DFT results

Calculations on the La-Y-Pt compound LaY3Pt2 (Pmc2_1) with r2SCAN meta-GGA yield an Im ε_inter at ħω = 0.5 eV of 85, an Im ε_inter at ħω = 0.75 eV of 41, an Im ε_inter at ħω = 1 eV of 22, an Im ε_inter at ħω = 1.25 eV of 17, an Im ε_inter at ħω = 1.5 eV of 20 and an Im ε_inter at ħω = 2 eV of 18.
With r2SCAN meta-GGA, we obtain for Sc2WO6 (P42/mnm) an average Bader volume of Sc of 8.4 Å^3, an average Bader volume of W of 8.6 Å^3 and an average Bader volume of O of 13.4 Å^3.